{"compound": "MgZn₂HgS₄", "space_group": "I4̄", "method": "HSE12s", "calculated Eg^dir [eV]": 2.716}
{"compound": "YFe₂GeP", "space_group": "I4mm", "system": "under uniaxial strain of +1.2% in the [110] direction", "method": "r²SCAN", "DOS within ~0.2 eV of EF [states/eV per atom]": 0.504, "energy relative to the unstrained structure [meV atom⁻¹]": 1.728, "stress along the uniaxial loading direction (positive for tension) [GPa]": 3.252}
{"compound": "TiNbSb", "space_group": "P4/nmm", "method": "PBEsol", "DOS within ~0.2 eV of EF [states/eV per atom]": 0.597, "G_Hill [GPa]": 82.18, "VRH-averaged elastic modulus E [GPa]": 208.1, "relative total energy (I4mm phase taken as zero) [meV atom⁻¹]": 14.33, "νH": 0.266, "longitudinal sound velocity vl (polycrystalline) [km s⁻¹]": 5.678}
{"compound": "VS₂", "space_group": "P4₂/mnm", "system": "applied [001]–[110] shear of +3.38%", "method": "PET-MAD-S 1.6 (machine-learned potential)", "energy relative to the unstrained structure [meV atom⁻¹]": 4.850, "shear stress τ [GPa]": 2.604}
{"compound": "LaVS₄", "space_group": "I4₁/a", "method": "HSE06", "V/N [Å^3/atom]": 23.5}
{"compound": "CaMgCu₂As₂", "space_group": "P3̄m1", "method": "r²SCAN", "median optical transition energy E_med [eV]": 2.995}
{"compound": "Hf₂ZrGeO₈", "space_group": "Cmmm", "method": "PBEsol", "bulk modulus [GPa]": 222}
{"compound": "SrAgGa₃", "space_group": "I4mm", "method": "PBEsol", "C33 [GPa]": 96.73, "C44 [GPa]": 29.10, "νH": 0.301, "longitudinal sound velocity vl (polycrystalline) [km s⁻¹]": 3.889, "speed of sound (shear waves, polycrystal) [km s⁻¹]": 2.074, "ΘD (elastic) [K]": 249.6}
{"compound": "CsRhS₂", "space_group": "R3m", "method": "HSE06", "electron band mass [m_e]": 0.46}
{"compound": "C₂₄H₁₆S₂", "space_group": "P2₁/c", "system": "at 2 GPa", "method": "rVV10", "hole conductivity effective mass (directional harmonic mean) [m_e]": 1.821}
{"compound": "Ga₂PSb", "space_group": "P3m1", "system": "P3m1 configuration, 50% heteroatomic pairs", "method": "r²SCAN", "V/N [Å^3/atom]": 24.4}
{"compound": "Mo₄Au₃O₁₂", "space_group": "Im3̄", "system": "(001) biaxial strain, ε∥ = +2%, ε⊥ = 0", "method": "r²SCAN", "DOS within ~0.4 eV of EF [states/eV per atom]": 0.287, "energy relative to the unstrained structure [meV atom⁻¹]": 13.90, "mean in-plane stress (negative in compression) [GPa]": 9.237}